## Sc₂VNi₉ in P4/mmm, #123, Cr replacing vanadium, 1/4 substitution
HSE12 results
average DOS within approximately ±0.4 eV of the Fermi level: 0.221 states/eV per atom

## TaTe₄ in C2/c, #15, Al replacing Ta, 1/6 substitution
hybrid DFT (HSE06) results
computed energy gap between occupied and unoccupied states: 0.000 eV

## (110) FeF₂ surface in C2/m, #12, film thickness 9.2 Å
hybrid DFT (HSE06) results
remark: not the ground state
net spin moment: 1.33 μ_B/atom

## (112̄0) BaMgPdAl surface in R3m, #160, film thickness 4.5 Å
HSE12s results
electron work function: 3.07 eV